DFT results

Formula  Space group  Case  Method  Mean distance to the nearest neighbour [Å]  Distance between the film's outermost nuclei [Å]  Shortest distance between two atoms [Å]
ordered Hg0.5Mg0.5Te  R3m  (11-20)-oriented surface, d_slab = 9.2 Å  r²SCAN  2.762  7.539  2.745
CdHgSSe  R3m  (11-20)-oriented surface, d_slab = 4.3 Å  GGA-PBE  2.528  2.761  2.486
NaCl-type LiI  -  (110)-oriented surface, d_slab = 10.5 Å  GGA-PBEsol  2.834  8.483  2.748
LaPd2Al2  P4/nmm  (100) surface, 4.4 Å film  GGA-PBEsol  2.566  2.667  2.472
TiGeSi  Fdd2  (010)-oriented surface, d_slab = 10.7 Å  LDA  2.547  8.760  2.517
Nb2AsP  Imm2  (100) surface, 6.7 Å film  GGA-PBEsol  2.468  5.255  2.371
B2 NiMn  -  (110)-oriented surface, d_slab = 12.2 Å  GGA-PBEsol  2.449  10.29  2.374
monoclinic Cr3Se4  -  (110)-oriented surface, d_slab = 10.5 Å  GGA-PBE  2.486  9.424  2.428